First-principles data

gas-phase proton-transfer reaction IrF₆ + N₂H₄ → Ir(NH₂NH)F₅ + HF
functional: ωB97M-V//ωB97X-D3(BJ)
remark: this method missed its lab check on activation energies; spin-contaminated; one step's saddle wasn't found in DFT; strong spin-orbit coupling is left out
transition-state enthalpy at 298 K (relative to the separated reactants, doublet path, step 1 of 2): -111.2 kJ/mol

bimolecular gas-phase addition step HCHO + MoO₂Br₂ → Mo(HCOO)(OH)Br₂
functional: r2SCAN-D4//ωB97X-D3(BJ)
remark: not checked against measurements
TS enthalpy at 298 K relative to separated reactants (singlet pathway, step 2 of 2): 169.2 kJ/mol

gas-phase oxygen transfer Ru(C2H5)Cp(CO) + N2O → RuO(C2H5)Cp(CO) + N2
functional: PW6B95-D3(BJ)//ωB97X-D3(BJ)
remark: the same calculation in ωB97M-V missed its lab check on activation energies; one step's saddle wasn't found in DFT
relative enthalpy of the triplet transition state for step 1 of 2 at 298 K (separated reactants = 0): 163.2 kJ/mol

the gas-phase protolysis TiI4 + N2H4 → Ti(NH2NH)I3 + HI
functional: CCSD(T)//ωB97X-D3(BJ)
remark: the same calculation in ωB97M-V missed its lab check on activation energies; its basis overbinds saddles with such heavy atoms, so the barrier is probably too low
TS enthalpy at 298 K relative to separated reactants (singlet pathway, step 1 of 2): -18.0 kJ/mol

the gas-phase insertion MoO2Br2 + SiH2 → MoO2(SiH2Br)Br
functional: PBE0-D3(BJ)//ωB97X-D3(BJ)
remark: the same calculation in ωB97M-V missed its lab check on activation energies
TS enthalpy at 298 K relative to separated reactants (singlet pathway, step 2 of 2): -179.7 kJ/mol

gas-phase oxidative addition Ru(chd)(CO)2 + H2 → RuH2(chd)(CO)2, chd: 1,3-cyclohexadiene
functional: PW6B95-D3(BJ)//ωB97X-D3(BJ)
remark: the same calculation in ωB97M-V missed its lab check on activation energies; a lower saddle may exist
TS enthalpy at 298 K relative to separated reactants (singlet pathway, step 2 of 2): -31.6 kJ/mol

gas-phase reaction SiCl(CH3)3 + Si(NH2)4 → Si(CH3)3(NH2) + SiCl(NH2)3, second reactant: a molecular model of an amino group; surface modeled: silicon nitride
functional: PBE0-D3(BJ)//ωB97X-D3(BJ)
remark: not checked against measurements
TS enthalpy at 298 K relative to separated reactants (singlet pathway, step 1 of 2): 69.7 kJ/mol

vapor-phase conversion of WF₆ and AlH(CH₃)₂ into WHF₅ and Al(CH₃)₂F by exchange of ligands
functional: PW6B95-D3(BJ)//ωB97X-D3(BJ)
remark: not checked against measurements
TS enthalpy at 298 K relative to separated reactants (singlet pathway, step 1 of 2): -3.6 kJ/mol

gas-phase silylation Ir(EtCp)(cod) + SiH4 → Ir(SiH3)(cod) + EtCpH, EtCpH: 1-ethylcyclopentadiene, cod: 1,5-cyclooctadiene
functional: ωB97M-V//ωB97X-D3(BJ)
remark: not checked against measurements
TS enthalpy at 298 K relative to separated reactants (singlet pathway, step 1 of 2): 106.7 kJ/mol

the gas-phase ligand exchange Mo(CH2CHCH2)Cp(CO)2 + AlCl3 → MoCpCl(CO)2 + Al(CH2CHCH2)Cl2
functional: r2SCAN-D4//ωB97X-D3(BJ)
remark: not checked against measurements
TS enthalpy at 298 K relative to separated reactants (singlet pathway, step 1 of 2): 30.3 kJ/mol

gas-phase reaction SiCl3(CH2CH2CH3) + Si(NH2)4 → Si(NH2)3(NHSiCl2(CH2CH2CH3)) + HCl, second reactant: a molecular model of an amino group; surface modeled: silicon nitride
functional: r2SCAN-D4//ωB97X-D3(BJ)
remark: not checked against measurements
TS enthalpy at 298 K relative to separated reactants (singlet pathway, step 2 of 2): -17.0 kJ/mol

the gas-phase ligand exchange WF6 + AlH3 → WHF5 + AlH2F
functional: r2SCAN-D4//ωB97X-D3(BJ)
remark: not checked against measurements
TS enthalpy at 298 K relative to separated reactants (singlet pathway, step 1 of 2): -5.2 kJ/mol

gas-phase ligand exchange Ir(acac)(CO)2 + Al(CH3)2Cl → IrCl(CO)2 + Al(acac)(CH3)2, acac: acetylacetonate
functional: r2SCAN-D4//ωB97X-D3(BJ)
remark: not checked against measurements
TS enthalpy at 298 K relative to separated reactants (singlet pathway, step 2 of 2): -77.4 kJ/mol

gas-phase oxidative addition Ru(cymene) + H2 → RuH2(cymene), cymene: p-cymene
functional: PBE0-D3(BJ)//ωB97X-D3(BJ) (ωB97X-V for some structures)
remark: the same calculation in ωB97M-V missed its lab check on activation energies; DFT didn't confirm the whole path
relative enthalpy of the triplet transition state for step 2 of 2 at 298 K (separated reactants = 0): -73.3 kJ/mol

gas-phase Si₂H₆ oxidative addition to the (acac)Rh fragment giving (acac)Rh(SiH₃)₂, acac: acetylacetonate
functional: PW6B95-D3(BJ)//ωB97X-D3(BJ)
remark: the same calculation in ωB97M-V missed its lab check on activation energies; a ground state's spin is unsure; one step's saddle wasn't found in DFT
TS enthalpy at 298 K relative to separated reactants (singlet pathway, step 2 of 2): -228.2 kJ/mol

the gas-phase oxidative addition MoCl4 + N2H4 → Mo(NH2)2Cl4
functional: PBE0-D3(BJ)//ωB97X-D3(BJ)
remark: the same calculation in ωB97M-V missed its lab check on activation energies
relative enthalpy of the triplet transition state for step 2 of 2 at 298 K (separated reactants = 0): 43.8 kJ/mol

gas-phase oxidative addition Mo(CH2CHCH2)Cp(CO) + Si2H6 → Mo(CH2CHCH2)(SiH3)2Cp(CO)
functional: PW6B95-D3(BJ)//ωB97X-D3(BJ)
remark: the same calculation in ωB97M-V missed its lab check on activation energies; part of the path wasn't followed, so the barrier may be higher
TS enthalpy at 298 K relative to separated reactants (singlet pathway, step 1 of 2): -16.0 kJ/mol

silyl-transfer reaction Pt(CH₂CHCH₂)₂ + Si₂H₆ → Pt(CH₂CHCH₂)(SiH₃) + SiH₃CH₂CHCH₂ in the gas phase
functional: r2SCAN-D4//ωB97X-D3(BJ)
remark: not checked against measurements
TS enthalpy at 298 K relative to separated reactants (singlet pathway, step 1 of 2): 35.7 kJ/mol

gas-phase oxidative addition Ru(dmbd)(CO)2 + H2 → RuH2(dmbd)(CO)2, dmbd: 2,3-dimethylbutadiene
functional: ωB97M-V//ωB97X-D3(BJ)
remark: this method missed its lab check on activation energies; a lower saddle may exist
TS enthalpy at 298 K relative to separated reactants (singlet pathway, step 2 of 2): -54.1 kJ/mol

gas-phase reaction HN(CH3)2 + Si(OH)(OSiH3)3 → H2O + Si(OSiH3)3(N(CH3)2), second reactant: a molecular model of a lone silanol; surface modeled: silica
functional: r2SCAN-D4//ωB97X-D3(BJ)
remark: not checked against measurements
TS enthalpy at 298 K relative to separated reactants (singlet pathway, step 1 of 2): 87.3 kJ/mol

gas-phase ligand exchange Ir(Me-amd)(CO)2 + BH3 → IrH(CO)2 + BH2N(C(CH3)(NCH3))(CH3), Me-amd: N,N'-dimethylacetamidinate
functional: ωB97M-V//ωB97X-D3(BJ)
remark: not checked against measurements
TS enthalpy at 298 K relative to separated reactants (singlet pathway, step 1 of 2): -101.5 kJ/mol

the gas-phase ligand exchange Co(CH2CHCH2)(CO)3 + BH3 → CoH(CO)3 + BH2CH2CHCH2
functional: PW6B95-D3(BJ)//ωB97X-D3(BJ)
remark: not checked against measurements
TS enthalpy at 298 K relative to separated reactants (singlet pathway, step 1 of 2): 38.9 kJ/mol

the gas-phase oxidative addition Rh(acac) + SiH2Cl2 → RhH(SiHCl2)(acac), acac: acetylacetonate
functional: PW6B95-D3(BJ)//ωB97X-D3(BJ)
remark: the same calculation in ωB97M-V missed its lab check on activation energies; a ground state's spin is unsure
TS enthalpy at 298 K relative to separated reactants (singlet pathway, step 2 of 2): -194.7 kJ/mol

gas-phase ligand exchange Ru(C2H5)Cp(CO)2 + Al(CH3)3 → Ru(CH3)Cp(CO)2 + Al(C2H5)(CH3)2
functional: r2SCAN-D4//ωB97X-D3(BJ)
remark: not checked against measurements; a lower saddle may exist
TS enthalpy at 298 K relative to separated reactants (singlet pathway, step 1 of 2): 106.9 kJ/mol